DFT results

1. near-interfacial O-DB (backed by 2 Al, H added) in the amorphous Al2O3/1L-WSe2 stack, 1.5 Å into the a-Al2O3 from interface 1: HSE06+D3(BJ) (remark: one site in one model; a lower structure may be missing; not checked against measurements) binding energy (positive if bound) relative to a free H atom (Fermi level at the VBM of monolayer WSe2) 4.99 eV, binding energy (positive if bound) relative to a free H atom (Fermi level at mid-gap of monolayer WSe2) 4.12 eV, binding energy (positive if bound) relative to a free H atom (Fermi level at the CBM of monolayer WSe2) 3.24 eV
2. monoclinic gallium(III) oxide, calcium–vacancy defect pair (Ca(Ga)–V(O)), with the O site 3-coordinated by Ga (⟨d⟩ = 1.91 Å) and the Ga site 6-coordinated by O (⟨d⟩ = 2.00 Å), net spin moment 1 μ_B at q = +2, 0 μ_B at q = +1, q = +2 metastable: HISS (remark: such values missed their lab check) emission width at 0 K (electron capture at charge +2) 0.56 eV
3. aminated monoclinic HfO2(001), with 3.8 bridging NH2 and 3.8 bridging OH per nm², surface Hf atom (bonded to 5 O and N, and to F of the adsorbate; 1.1 Å below the adsorbate-free surface's top heavy atom) beside reacted XeF2 (split into Xe (with no bond to the surface) and 2 × F (on Hf)), coverage 0.95 per nm²: r2SCAN ΔSCF on r2SCAN+rVV10 geometries (remark: its lab check passed, but had no case like this; the surface is metastable, as it has a lower form; its calibration, in a metal, may not carry over; other products may be lower; less sure for a transition metal in a compound) core-level Hf 4f7/2 binding energy (from the vacuum level of the adsorbate-free surface, calibrated to one measured line) 20.63 eV
4. clean W(110) surface after addition of 7.1 H/nm², recoil ejection of H from the surface, outermost surface H, 3-fold coordinated to W, one run after a 3.254 eV kick straight out along the normal, lateral cell area 0.85 nm², 0 K: r2SCAN molecular dynamics rise of the H (at 2.22 fs) 0.54 Å, rise of the H (at 4.83 fs) 1.06 Å, rise of the H (at 8.44 fs) 1.58 Å, rise of the H (at 12.9 fs) 2.01 Å, rise of the H (at 20.33 fs) 2.51 Å
5. monoclinic zirconium dioxide, zinc substituting for zirconium, N↑ − N↓ equivalent to 1 μB at q = -1 and 0 μB at q = -2: DD-r2SCAN + one-dimensional multiphonon theory with HSE06 coupling (remark: one charge is never the lowest (negative U); the carrier changes its orbital on the way; the host also self-traps holes; from an extrapolated curve; other routes probably dominate; such values missed their lab check badly, and real capture can be far faster) direct multiphonon capture cross-section at 300 K (hole capture at charge -2) 8e-15 cm²
6. In-Ga-Zn oxide (amorphous, 3:1:2 metal atomic ratio), O atom (of a hydroxyl; neighbours Ga at 1.86 Å (which has 5 O), In at 2.11 Å (6 O); H at 1.015 Å; 1.01 Å from the defect) at interstitial H (charge +1; as a hydroxyl; nearest metals Ga at 2.3 Å, In at 2.7 Å, In at 2.7 Å, In at 2.9 Å and In at 2.9 Å): r2SCAN (remark: not checked against measurements; a learned potential made the glass; includes a lasting rearrangement of the glass; without the cell's charged background, about 0.2 eV higher per unit of positive charge; with the core hole its sign may differ) initial-state O 1s binding-energy shift (relative to its element's mean in the defect-free film) 0.02 eV, initial-state O 1s binding-energy shift (relative to the same atom without the defect) 0.50 eV
7. elementary step Si2Cl6* → SiCl2SiCl3* + Cl* on the Co/Si-terminated CoSi(100) surface precovered by 2.6 Me-amd nm⁻², 1.56 nm² cell, Me-amd: N,N'-dimethylacetamidinate: r2SCAN+rVV10//rev-vdW-DF2 (remark: the same calculation in rev-vdW-DF2 missed its lab check on clean surfaces' barriers; the saddle has no imaginary mode on a rigid slab; the slab's lower magnetic state isn't used) activation barrier from the adsorbed reactant 0.17 eV, energy of the transition state relative to the gas-phase reactant -1.31 eV
8. a-InZnO (In:Zn = 1:3), O atom (neighbours Zn at 1.97 Å (which has 4 O), Zn at 2.02 Å (4 O), Zn at 2.04 Å (4 O), In at 2.22 Å (6 O)), quenched structure 5, no defects, broadening of 1 eV, energy axis shifted so the ZnO peak matches experiment: r2SCAN with a full core hole (remark: such values missed their lab check; a learned potential made the glass) onset of the O K-edge absorption (where the cross-section reaches 0.25 Mb) 532.02 eV, centroid of the O K-edge absorption (over 528 to 548 eV) 538.20 eV, peak energy of the O K-edge absorption (1st of 2 peaks) 535.2 eV, peak energy of the O K-edge absorption (2nd of 2 peaks) 545.2 eV
9. ordered Ga0.5Al0.5Sb in P-4m2, no. 115, rhodium substituting for aluminum, alloy with an ordered atomic arrangement: DD-RSH-CAM distance from the Rh atom to its nearest neighbour, Sb (charge -2) 2.57 Å, displacement of the Rh atom from the lattice site (charge -2) 0.20 Å
10. Al(EtCp)Cl2 adsorbed on Al-terminated Ni2Al3(10-11): detailed balance with unit sticking on optB88-vdW//rev-vdW-DF2 (remark: the same calculation in rev-vdW-DF2 missed its lab check on binding energies) log10 of the desorption rate constant in s⁻¹ (200 °C) -10.9, log10 of the desorption rate constant in s⁻¹ (300 °C) -6.1, log10 of the desorption rate constant in s⁻¹ (400 °C) -2.7
11. aqueous Si(SiH3)2(OH)-GeH3 + F⁻ reaction (Si–Ge cleavage, SiGe cluster model), microsolvated by 3 extra waters, 1 mol/L etchant, associative route: ωB97M-V/SMD//B3LYP-D4 (remark: this method missed its lab check; a lower path may exist; ωB97M-V's barriers for Ge and SiGe are far above those from measured etch rates) gas-phase electronic part of the Gibbs energy barrier at 25 °C -113.4 kJ/mol, continuum solvation part of the Gibbs energy barrier at 25 °C 87.6 kJ/mol, zero-point part of the Gibbs energy barrier at 25 °C 11.7 kJ/mol, thermal enthalpy part of the Gibbs energy barrier at 25 °C -3.4 kJ/mol, entropic (-TΔS) part of the Gibbs energy barrier at 25 °C 63.5 kJ/mol
12. reaction Rh(cod)(Cp)* → Rh(cyclo[CCHCHCHCH])(cod)* + H* on Rh(111) precovered with 7.6 O per nm², 1.57 nm² cell, cod: 1,5-cyclooctadiene: RPBE//rev-vdW-DF2 (remark: the layer has a lower arrangement that the search missed; the layer rearranges into a higher form than its reference, and a lower one may exist; the search may have missed a lower arrangement of the layer; any barrier to entering the layer is left out) energy of the transition state relative to the gas-phase reactant 1.10 eV